Calculated properties

Sr2Au3ZnSb4 (P-4m2) was studied in r2SCAN+rVV10, where its formation energy per atom equals -0.54 eV per atom.
Within r2SCAN+rVV10, NbIn2Br4Cl2 (C2/m, monoclinic) is found to have a magnetic moment of 0.00 μB/atom.